Simulation summary

With DFT-r2SCAN, we obtain for a Zn atom (bonded to 4 O; 2.65 Å from the defect) at interstitial H (charge -1; as a hydroxyl; nearest metals Zn at 2.7 Å, In at 2.7 Å, Zn at 2.8 Å, Zn at 3.1 Å and Zn at 3.1 Å) in amorphous In-Zn oxide (In:Zn = 1:2) (remark: not checked against measurements; a learned potential made the glass; it may ionize in a larger cell; metals trap two of the electrons, and in HSE06 such forms are almost never as stable as charge +1; includes a lasting rearrangement of the glass; without the cell's charged background, about 0.2 eV higher per unit of positive charge; with the core hole its sign may differ) an initial-state Zn 1s binding energy relative to the average for zinc in the defect-free film of -0.34 eV and a Zn 1s BE shift (initial state only, same atom, defective minus pristine) of -0.17 eV.